DFT results

| Crystal | Space group | System | Theory | Average transverse strain [%] |
|---|---|---|---|---|
| KLi2AuO2 | I4mm | +0.5% uniaxial strain along [110] | DFT-PBE | -0.063 |
| wurtzite aluminum nitride | - | +2% uniaxial strain along [0001] | DFT-PBE | -0.355 |
| trigonal In₅GaN₆ | P3m1 | +0.5% uniaxial strain along [0001] | DFT-PBE | -0.127 |
| YCu4Al8 | I4/mmm | -3% uniaxial strain along [110] | DFT-PBE | 0.761 |
| tetragonal barium yttrium tantalate | P4/mmm | +1% uniaxial strain along [110] | DFT-PBEsol | -0.183 |
| ZrTaNb2N4 | P-6m2 | -3% uniaxial strain along [0001] | DFT-r2SCAN | 0.648 |
| hexagonal barium sulfide | P6₃/mmc | +2.4% uniaxial strain along [1-100] | DFT-PBEsol | -0.669 |
| tetragonal PbSn₄S₅ | I4/mmm | +1% uniaxial strain along [001] | DFT-PBEsol | -0.094 |
| Ge3Si | P-6m2 | -2% uniaxial strain along [0001] | DFT-r2SCAN | 0.249 |
| trigonal CdZnTe₂ | P3m1 | +0.75% uniaxial strain along [11-20] | DFT-PBEsol | -0.231 |
| hexagonal Lu₂CoIn₃ | P6₃/mmc | +2.4% uniaxial strain along [0001] | DFT-PBEsol | -0.558 |
| trigonal Ga₄TeSe₃ | P3m1 | +0.75% uniaxial strain along [11-20] | rVV10 | -0.202 |
| w-boron nitride | P6₃mc | -1% uniaxial strain along [11-20] | DFT-PBEsol | 0.097 |
| tetragonal Cs₃ZnCl₅ | I4/mcm | -3% uniaxial strain along [110] | DFT-PBEsol | 0.782 |
| PdNiZn2 | P4/mmm | -0.8% uniaxial strain along [110] | DFT-PBE | 0.327 |
| tetragonal Mg₆N₂PSb | P4/mmm | -3.6% uniaxial strain along [110] | DFT-PBEsol | 0.699 |